ordered AlSb0.5As0.5 (space group P-4m2, no. 115), B dopant on a Sb site, an ordered alloy
functional: HSE06 hybrid DFT
nearest-neighbor B-Al distance (charge state 0): 2.14 angstrom
magnitude of the B displacement from its lattice site for defect charge 0: 0.14 angstrom
nearest-neighbor B-Al distance (charge state -1): 2.13 angstrom
magnitude of the B displacement from its lattice site for defect charge -1: 0.09 angstrom
nearest-neighbor B-Al distance (charge state -2): 2.09 angstrom
magnitude of the B displacement from its lattice site for defect charge -2: 0.00 angstrom